First-principles data

Calculations on orthorhombic Cr2O3 in Immm (UUD spin structure) with PBEsol+U yield a net magnetization of 0.40 μ_B/atom.

With LDA, we obtain for zinc-blende MnTe (+1.5% biaxial strain parallel to (111)) a net magnetization of 2.27 μ_B/atom.